DFT results

With G0W0 from r2SCAN, with the vacuum from r2SCAN, we obtain for a X2 phase Y2SiO5(20-1) slab (remark: about 0.6 eV more on a face of like energy) a G0W0 electron affinity of the most stable surface of 0.86 eV and an ionisation energy of the most stable surface (G₀W₀) of 8.17 eV. Calculations on orthorhombic Cu1 Ho2 K1 Se4 in Cmcm with r2SCAN+rVV10 yield a density of 6.25 g/cm3 and an E_hull (compound itself excluded from the hull) of -14 meV per atom. Calculations on tetragonal Al2 Hf5 Ir1 in I4/mcm with r2SCAN meta-GGA yield a formation enthalpy of -0.46 eV/atom. With r2SCAN meta-GGA, we obtain for Sr8Cu4Al28C in Pmm2 (no spin) a formation enthalpy of -0.19 eV/atom.